Calculated properties

We ran PBEsol on NbWMo2Co12 intermetallic (No. 187) and found that its density of states within about 0.4 eV of the Fermi level is 0.904 states/eV per atom, its spin polarisation near the Fermi level is -3.49 % and its largest spin moment on one atom is 0.260 μB.
We ran LDA on a 2D sheet of As2Se3 (arsenic triselenide) and found that its lowest optical phonon at the zone centre (negative if imaginary) is 51.07 cm⁻¹.
When Ga5N3P2 (No. 160) (+3% biaxial strain in (0001), no Poisson relaxation) is calculated with SevenNet-l3i5 (machine-learned potential), the energy relative to the unstrained cell is 16.47 meV/atom and the mean in-plane stress, positive in tension is 5.593 GPa.
We ran PBEsol on Sc2PSe (No. 59) (+0.75% (001) biaxial strain) and found that its volume is 19.1 Å³/atom.